At the HSE06 ΔSCF on r2SCAN geometries level, a vacancy of N next to interstitial H in h-BN (P63/mmc) (at the measured lattice, charge 0, atom: B with 2 N at 1.44 to 1.51 Å, 1.3 Å from the defect) (remark: such values missed their lab check, which had only other elements) shows a B 1s BE shift vs. pristine crystal of -0.02 eV.
At the r2SCAN ΔSCF level, a beryllium atom occupying a silicon lattice site neighboring a boron atom occupying a carbon lattice site in 4H-silicon carbide (4H polytype, charge -1, on the C site with 4 Si at 1.89 Å and the Si site with 4 C at 1.89 to 1.90 Å, atom: B with 3 Si at 1.92 Å and 1 Be at 2.49 Å, part of the defect) (remark: such values missed their lab check, which had only other elements) shows a B 1s XPS chemical shift vs. B on the Si site (q = -1) of -2.04 eV, an initial-state term of ΔEB(B 1s) (reference: B on the Si site, defect charge -1) of -1.49 eV and a final-state relaxation contribution to the B 1s BE shift (reference: B on the Si sublattice at charge -1) of -0.55 eV.